Relaxed structures from a DFT study of Ge on Ga's site at the As core of the 30° Shockley partial in GaAs (F-43m)

They can include metastable forms and reference structures, such as a clean host or a free molecule. Learned potentials proposed many of the starting structures, and made any amorphous part.

The defect in the dipole's cell (As288Ga287Ge, charge +1), relaxed in r2SCAN:
576
Lattice="21.4436 -19.6645 0.9696 20.3312 19.6645 -0.8532 0 0 16.0337" pbc="T T T"
As 12.5 9.407 -0.361
Ga 28.73 10.239 -0.294
As 17.195 6.132 -0.187
As 24.156 6.129 -0.156
Ga 19.514 6.942 -0.155
Ga 26.462 6.946 -0.208
As 19.494 9.399 -0.169
As 26.432 9.401 -0.216
Ga 14.832 10.214 -0.236
Ga 21.81 10.215 -0.164
As 14.859 12.677 -0.207
Ga 24.132 13.497 -0.162
Ga 17.251 3.676 -0.12
Ga 24.222 3.674 -0.099
As 21.82 12.673 -0.128
Ga 17.188 13.487 -0.136
As 24.18 15.952 -0.075
Ga 15.113 0.406 0.031
Ga 22.03 0.401 0.045
As 17.255 15.945 -0.046
Ga 19.584 16.778 -0.02
As 12.832 -0.418 0.11
Ga 26.867 -2.859 0.237
Ga 12.957 -2.856 0.274
As 29.301 -6.939 0.403
Ga 10.7 -6.197 0.45
As 10.668 -3.748 0.426
As 31.646 -3.588 0.395
Ga 31.628 -6.071 0.495
As 8.392 -6.987 0.579
Ga 6.149 -2.845 0.691
Ga 34 -2.811 0.861
As 6.269 -0.395 0.892
Ga 3.994 0.429 0.946
As 41.208 -0.422 1.117
Ga 38.924 0.415 1.176
As 4.24 2.88 1.208
As 34.165 -0.369 1.291
Ga 6.61 3.662 1.284
As 6.652 6.129 1.381
Ga 34.494 3.748 1.508
As 34.534 6.19 1.54
Ga 8.995 6.923 1.557
Ga 11.333 10.251 1.617
As 11.401 2.779 1.696
As 32.195 2.995 1.678
As 13.683 6.116 1.721
Ga 29.913 7.004 1.67
As 29.894 9.445 1.688
As 9.437 -0.598 1.819
Ga 13.717 3.651 1.798
Ga 27.685 3.683 1.849
As 27.626 6.141 1.787
Ga 16.01 6.936 1.802
Ga 22.994 6.941 1.848
As 16.001 9.398 1.781
As 22.968 9.398 1.837
Ga 18.326 10.211 1.832
Ga 25.279 10.214 1.799
As 25.274 12.672 1.83
As 18.43 2.858 1.906
As 25.387 2.858 1.908
Ga 20.743 3.671 1.917
As 20.682 6.127 1.857
As 18.346 12.672 1.87
Ga 20.666 13.492 1.885
Ga 23.043 16.79 1.948
As 23.225 -0.419 2.045
As 30.047 -0.41 1.952
Ga 25.525 0.404 2.008
As 20.725 15.95 1.974
As 16.245 -0.409 2.08
Ga 11.633 0.34 2.114
Ga 18.552 0.407 2.052
As 18.733 -16.786 2.214
Ga 21.047 -15.955 2.18
As 21.048 -3.683 2.186
Ga 16.398 -2.859 2.202
Ga 23.362 -2.872 2.19
As 21.116 -13.5 2.258
Ga 16.506 -12.667 2.314
Ga 23.438 -12.683 2.269
As 16.511 -10.216 2.334
As 23.46 -10.226 2.294
Ga 18.821 -9.404 2.292
Ga 25.787 -9.418 2.338
As 18.797 -6.95 2.27
As 25.777 -6.959 2.308
Ga 14.157 -6.14 2.337
Ga 21.11 -6.138 2.257
As 14.1 -3.688 2.278
As 28.058 -3.681 2.284
Ga 30.377 -2.823 2.321
Ga 11.873 -9.414 2.447
Ga 28.102 -6.138 2.38
Ga 32.171 0.654 2.383
As 30.457 -10.262 2.486
As 11.852 -6.961 2.455
As 32.797 -6.936 2.535
Ge 9.54 -2.892 2.463
Ga 7.257 -6.205 2.612
As 7.255 -3.745 2.677
Ga 35.137 -6.152 2.755
As 35.193 -3.692 2.845
Ga 37.547 -2.892 2.935
As 2.866 -0.411 2.959
Ga 0.573 0.422 3.032
Ga 7.535 0.381 2.953
As 37.786 -0.437 3.159
Ga 35.504 0.366 3.26
As 7.787 2.827 3.308
As 35.621 2.854 3.464
Ga 10.159 3.585 3.618
As 10.166 6.072 3.6
Ga 33.382 7.002 3.556
As 12.498 9.404 3.649
Ga 31.089 3.851 3.69
As 31.055 6.266 3.678
Ga 12.493 6.927 3.699
Ga 28.74 10.221 3.717
As 14.923 2.849 3.842
As 28.847 2.863 3.841
As 17.189 6.125 3.822
As 24.161 6.127 3.85
Ga 26.466 6.95 3.797
As 19.492 9.395 3.839
As 26.434 9.403 3.794
Ga 14.828 10.217 3.773
Ga 21.809 10.212 3.845
As 14.851 12.683 3.803
As 21.918 2.854 3.93
Ga 17.246 3.668 3.891
Ga 24.221 3.671 3.906
Ga 19.51 6.938 3.854
As 21.821 12.671 3.88
Ga 17.182 13.488 3.876
Ga 24.135 13.491 3.855
As 24.185 15.95 3.927
As 19.757 -0.415 4.047
Ga 22.056 0.401 4.034
Ga 28.92 0.381 3.977
As 17.242 15.947 3.973
Ga 19.571 16.779 3.989
As 26.635 -0.422 4.053
Ga 15.059 0.403 4.079
As 22.195 -16.78 4.177
Ga 17.582 -15.962 4.232
Ga 24.529 -15.955 4.185
As 17.574 -3.686 4.202
As 24.539 -3.692 4.217
Ga 19.878 -2.867 4.177
As 12.742 -0.426 4.193
As 17.648 -13.504 4.303
As 24.596 -13.498 4.275
Ga 19.96 -12.683 4.268
Ga 26.933 -12.692 4.34
As 19.976 -10.226 4.293
Ga 15.354 -9.406 4.345
Ga 22.294 -9.411 4.294
As 15.329 -6.957 4.325
As 22.276 -6.955 4.27
Ga 17.635 -6.138 4.271
Ga 24.598 -6.148 4.297
Ga 12.952 -2.862 4.282
Ga 26.857 -2.868 4.253
As 13.049 -10.224 4.422
As 26.96 -10.227 4.357
As 29.304 -6.935 4.41
As 31.662 -3.585 4.399
Ga 29.294 -9.411 4.463
Ga 10.679 -6.167 4.473
Ga 31.634 -6.07 4.501
As 10.647 -3.687 4.511
As 8.388 -6.996 4.608
Ga 6.167 -2.879 4.757
Ga 34.039 -2.848 4.854
As 6.342 -0.427 4.925
Ga 32.252 0.651 4.867
Ga 4.046 0.427 4.973
As 41.167 -0.42 5.129
Ga 38.875 0.416 5.208
As 4.246 2.882 5.218
As 34.373 -0.434 5.285
Ga 6.601 3.684 5.293
As 6.65 6.143 5.386
Ga 34.513 3.754 5.48
As 34.541 6.194 5.538
As 32.23 2.976 5.641
Ga 8.994 6.927 5.566
Ga 11.332 10.252 5.625
As 11.382 2.783 5.718
As 13.678 6.11 5.733
Ga 29.908 7.007 5.71
As 29.895 9.443 5.713
Ga 13.719 3.643 5.814
Ga 27.675 3.685 5.827
As 27.621 6.141 5.796
Ga 16.007 6.932 5.811
As 15.999 9.393 5.787
As 22.962 9.39 5.845
Ga 18.324 10.206 5.84
Ga 25.272 10.2 5.811
As 25.26 12.651 5.848
As 30.243 -0.353 5.949
As 18.44 2.857 5.911
As 25.38 2.857 5.916
Ga 20.75 3.67 5.923
As 20.683 6.125 5.863
Ga 22.995 6.936 5.854
As 18.345 12.666 5.874
Ga 20.664 13.487 5.892
As 16.311 -0.421 6.05
Ga 18.6 0.406 6.035
Ga 25.489 0.402 6.041
As 20.721 15.945 5.974
Ga 23.038 16.786 5.955
As 23.2 -0.423 6.063
As 18.722 -16.785 6.226
Ga 21.04 -15.954 6.19
As 21.046 -3.686 6.195
Ga 16.412 -2.872 6.198
Ga 23.358 -2.874 6.2
As 21.112 -13.498 6.268
Ga 16.511 -12.665 6.317
Ga 23.435 -12.679 6.278
As 16.512 -10.216 6.341
As 23.46 -10.221 6.303
Ga 18.821 -9.404 6.3
As 18.796 -6.951 6.278
As 25.784 -6.95 6.318
Ga 14.17 -6.161 6.335
Ga 21.108 -6.14 6.266
As 14.117 -3.712 6.269
As 28.08 -3.66 6.289
Ga 30.406 -2.787 6.32
Ga 11.62 0.377 6.261
Ga 11.883 -9.446 6.436
Ga 25.789 -9.412 6.35
As 11.874 -7.006 6.428
Ga 28.112 -6.124 6.387
As 30.456 -10.26 6.495
As 32.793 -6.934 6.546
Ga 7.232 -6.21 6.639
Ga 9.511 -2.982 6.636
As 7.224 -3.773 6.733
Ga 35.132 -6.151 6.774
As 35.177 -3.69 6.879
As 2.849 -0.413 6.945
Ga 37.525 -2.878 6.952
Ga 0.567 0.425 7.013
Ga 7.344 0.432 7.02
As 37.702 -0.416 7.202
As 9.522 -0.605 7.288
Ga 35.405 0.446 7.341
As 7.759 2.854 7.32
As 35.6 2.905 7.484
Ga 10.156 3.595 7.647
As 10.159 6.078 7.612
Ga 33.381 6.983 7.563
Ga 31.089 3.728 7.678
As 31.075 6.179 7.678
Ga 12.491 6.929 7.709
As 12.497 9.404 7.656
Ga 28.728 10.228 7.73
As 14.951 2.851 7.848
As 28.817 2.884 7.84
As 17.197 6.132 7.829
Ga 26.461 6.94 7.809
As 19.491 9.396 7.848
As 26.431 9.391 7.804
Ga 14.829 10.212 7.781
As 14.856 12.674 7.809
Ga 29.001 0.439 7.913
As 21.919 2.853 7.94
Ga 17.263 3.679 7.895
Ga 24.223 3.672 7.916
As 24.155 6.125 7.86
Ga 19.516 6.941 7.861
Ga 21.806 10.209 7.854
As 21.809 12.665 7.891
Ga 17.185 13.485 7.879
Ga 24.118 13.484 7.867
As 24.143 15.938 7.947
As 26.7 -0.41 8.032
As 17.248 15.943 7.968
Ga 19.575 16.778 7.992
As 12.968 -0.457 8.143
As 19.749 -0.416 8.065
Ga 15.215 0.41 8.056
Ga 22.043 0.399 8.053
As 22.193 -16.78 8.183
Ga 17.579 -15.955 8.246
Ga 24.526 -15.952 8.197
As 17.573 -3.689 8.211
As 24.545 -3.685 8.225
Ga 19.876 -2.869 8.185
As 17.644 -13.497 8.314
As 24.594 -13.497 8.282
Ga 19.957 -12.679 8.278
As 19.976 -10.222 8.303
Ga 22.294 -9.408 8.303
As 15.327 -6.966 8.337
As 22.278 -6.951 8.279
Ga 17.632 -6.142 8.281
Ga 24.601 -6.142 8.305
Ga 12.992 -2.915 8.291
Ga 26.865 -2.859 8.254
Ga 26.933 -12.697 8.356
As 13.043 -10.237 8.432
As 26.959 -10.231 8.369
Ga 15.349 -9.416 8.354
As 29.3 -6.937 8.42
As 31.646 -3.586 8.412
Ga 29.292 -9.412 8.473
Ga 10.735 -6.301 8.474
Ga 31.628 -6.07 8.512
As 10.761 -3.894 8.481
As 8.397 -7.003 8.615
Ga 6.107 -2.885 8.76
Ga 34.001 -2.81 8.877
As 6.153 -0.423 8.951
Ga 3.912 0.441 9.006
As 41.193 -0.422 9.12
Ga 38.912 0.417 9.185
As 4.226 2.885 9.236
As 34.166 -0.367 9.305
Ga 6.598 3.671 9.327
As 6.646 6.134 9.406
Ga 34.492 3.751 9.526
As 34.531 6.193 9.559
Ga 8.991 6.926 9.583
Ga 11.332 10.252 9.634
As 11.433 2.801 9.709
As 32.194 2.994 9.695
As 13.693 6.127 9.737
Ga 29.912 6.997 9.688
As 29.898 9.434 9.708
As 9.587 -0.628 9.846
Ga 13.747 3.668 9.816
As 27.625 6.135 9.805
Ga 16.018 6.943 9.819
As 16.002 9.402 9.798
Ga 18.325 10.212 9.85
Ga 25.274 10.208 9.817
As 25.27 12.659 9.85
As 18.443 2.86 9.921
As 25.385 2.856 9.926
Ga 20.751 3.674 9.932
Ga 27.683 3.679 9.867
As 20.685 6.127 9.873
Ga 22.996 6.94 9.865
As 22.965 9.394 9.854
As 18.339 12.67 9.886
Ga 20.656 13.487 9.904
As 30.046 -0.409 9.97
Ga 25.523 0.402 10.026
As 20.702 15.944 9.991
Ga 23.013 16.781 9.971
As 16.327 -0.419 10.089
As 23.222 -0.419 10.065
Ga 11.785 0.383 10.097
Ga 18.608 0.409 10.064
As 18.727 -16.785 10.231
Ga 21.041 -15.952 10.197
As 21.046 -3.683 10.205
Ga 16.425 -2.871 10.215
Ga 23.36 -2.872 10.208
As 21.111 -13.497 10.276
Ga 16.504 -12.666 10.332
Ga 23.434 -12.681 10.288
As 23.457 -10.224 10.312
Ga 18.818 -9.403 10.31
As 18.795 -6.95 10.29
As 25.775 -6.958 10.328
Ga 21.108 -6.138 10.275
As 14.139 -3.715 10.296
As 28.056 -3.679 10.302
Ga 30.377 -2.823 10.338
As 16.508 -10.216 10.354
Ga 25.785 -9.417 10.361
Ga 14.173 -6.164 10.351
Ga 28.1 -6.137 10.398
Ga 9.583 -3.021 10.447
Ga 32.171 0.654 10.401
As 30.454 -10.26 10.504
Ga 11.892 -9.465 10.465
As 11.89 -7.036 10.472
As 32.796 -6.935 10.552
Ga 7.242 -6.183 10.637
As 7.26 -3.743 10.706
Ga 35.136 -6.152 10.772
As 35.192 -3.692 10.862
Ga 7.494 0.367 10.905
Ga 37.545 -2.891 10.952
As 2.784 -0.419 10.985
Ga 0.515 0.428 11.051
As 37.784 -0.436 11.175
Ga 35.501 0.367 11.278
As 7.815 2.804 11.315
As 35.618 2.856 11.483
As 10.171 6.068 11.613
Ga 33.383 6.999 11.585
Ga 10.191 3.578 11.651
Ga 31.089 3.85 11.709
As 31.055 6.264 11.698
Ga 12.496 6.931 11.716
As 12.498 9.407 11.664
Ga 28.739 10.23 11.731
As 17.198 6.132 11.838
Ga 26.467 6.95 11.815
As 26.435 9.401 11.809
Ga 14.829 10.219 11.79
As 14.849 12.684 11.821
As 14.946 2.856 11.857
As 21.919 2.855 11.949
As 28.846 2.862 11.86
Ga 17.26 3.677 11.905
Ga 24.221 3.672 11.925
As 24.161 6.127 11.868
Ga 19.516 6.942 11.87
As 19.493 9.398 11.856
Ga 21.808 10.212 11.861
As 21.816 12.669 11.896
Ga 17.18 13.488 11.894
Ga 24.126 13.492 11.866
As 24.169 15.946 11.941
Ga 28.918 0.38 11.996
As 17.237 15.947 11.993
Ga 19.564 16.778 12.012
As 12.865 -0.432 12.146
As 19.764 -0.413 12.082
As 26.632 -0.421 12.073
Ga 15.138 0.408 12.058
Ga 22.06 0.402 12.06
As 22.182 -16.779 12.196
Ga 24.518 -15.95 12.213
As 17.575 -3.685 12.232
As 24.536 -3.691 12.237
Ga 19.879 -2.866 12.2
Ga 17.578 -15.96 12.251
As 17.645 -13.502 12.322
As 24.591 -13.495 12.295
Ga 19.957 -12.681 12.287
As 19.973 -10.223 12.313
Ga 22.291 -9.41 12.312
As 22.273 -6.954 12.289
Ga 17.635 -6.137 12.295
Ga 24.595 -6.146 12.316
Ga 12.959 -2.886 12.279
Ga 26.855 -2.867 12.271
Ga 26.932 -12.698 12.371
As 26.96 -10.232 12.379
Ga 15.353 -9.406 12.369
As 15.33 -6.957 12.355
As 29.304 -6.936 12.428
As 31.662 -3.585 12.417
As 13.051 -10.229 12.461
Ga 29.293 -9.412 12.483
Ga 10.715 -6.202 12.461
Ga 31.633 -6.07 12.519
As 10.699 -3.772 12.473
As 8.402 -6.992 12.613
Ga 6.14 -2.862 12.737
Ga 34.04 -2.848 12.872
As 6.263 -0.411 12.901
Ga 32.253 0.65 12.885
Ga 3.992 0.423 12.967
As 41.149 -0.421 13.159
Ga 38.86 0.416 13.233
As 4.243 2.874 13.232
As 34.376 -0.434 13.304
Ga 6.621 3.636 13.317
As 6.658 6.112 13.404
Ga 34.513 3.755 13.504
As 34.541 6.195 13.566
Ga 8.997 6.918 13.583
Ga 11.332 10.251 13.643
As 9.435 -0.56 13.706
As 11.425 2.791 13.724
As 32.231 2.975 13.659
As 13.69 6.125 13.746
Ga 29.908 7.011 13.728
As 29.895 9.449 13.728
Ga 13.732 3.663 13.824
Ga 27.675 3.687 13.846
As 27.621 6.144 13.814
Ga 16.015 6.942 13.826
As 16.004 9.402 13.804
Ga 25.275 10.211 13.823
As 18.438 2.86 13.931
As 25.379 2.858 13.936
Ga 20.749 3.672 13.942
As 20.684 6.127 13.882
Ga 22.996 6.94 13.871
As 22.966 9.395 13.861
Ga 18.328 10.211 13.857
As 18.347 12.669 13.892
As 25.271 12.663 13.854
Ga 20.666 13.49 13.909
As 30.243 -0.353 13.966
As 20.725 15.947 13.995
Ga 23.043 16.786 13.969
As 16.294 -0.413 14.085
As 23.197 -0.421 14.091
Ga 11.612 0.346 14.116
Ga 18.587 0.409 14.066
Ga 25.487 0.403 14.064
As 18.717 -16.785 14.244
Ga 21.035 -15.954 14.21
As 21.044 -3.684 14.219
Ga 16.401 -2.864 14.225
Ga 23.356 -2.873 14.221
As 21.11 -13.498 14.286
Ga 16.51 -12.662 14.339
Ga 23.433 -12.678 14.298
As 23.46 -10.22 14.32
Ga 18.82 -9.401 14.321
As 25.784 -6.95 14.334
As 18.793 -6.948 14.303
Ga 21.106 -6.138 14.287
As 14.103 -3.693 14.299
As 28.08 -3.66 14.306
Ga 30.406 -2.787 14.337
As 16.51 -10.213 14.366
Ga 25.789 -9.412 14.368
Ga 14.162 -6.143 14.36
Ga 28.112 -6.124 14.404
As 30.456 -10.266 14.51
Ga 11.88 -9.425 14.473
As 11.864 -6.981 14.466
Ga 9.517 -2.84 14.458
As 32.793 -6.936 14.563
Ga 7.24 -6.173 14.631
As 7.254 -3.736 14.704
Ga 35.131 -6.151 14.792
As 35.177 -3.69 14.898
Ga 37.525 -2.879 14.974
As 2.844 -0.414 14.961
Ga 0.565 0.424 15.039
Ga 7.58 0.355 14.966
As 37.702 -0.418 15.23
As 7.802 2.812 15.34
Ga 35.406 0.443 15.363
As 35.602 2.901 15.503
Ga 10.169 3.588 15.646
As 10.17 6.074 15.624
Ga 33.378 6.996 15.588
Ga 31.091 3.731 15.696
As 31.075 6.184 15.696
Ga 12.494 6.931 15.723
Ga 29.003 0.441 15.93
As 14.936 2.855 15.864
As 28.818 2.886 15.857
As 26.703 -0.409 16.049
As 21.916 2.855 15.96
As 19.73 -0.413 16.097
As 22.196 -16.78 16.198
Ga 24.531 -15.954 16.207
As 17.562 -3.681 16.238
As 24.547 -3.684 16.242
Ga 19.868 -2.866 16.209
Ga 17.58 -15.956 16.266
As 17.646 -13.499 16.332
As 24.597 -13.498 16.297
Ga 19.958 -12.68 16.298
As 19.978 -10.223 16.321
Ga 22.295 -9.408 16.321
As 22.28 -6.952 16.296
Ga 17.625 -6.134 16.304
Ga 24.602 -6.141 16.321
Ga 26.939 -12.706 16.365
As 26.962 -10.237 16.382
Ga 15.345 -9.404 16.377
As 15.317 -6.952 16.362
As 13.037 -10.22 16.464
Ga 29.294 -9.415 16.487
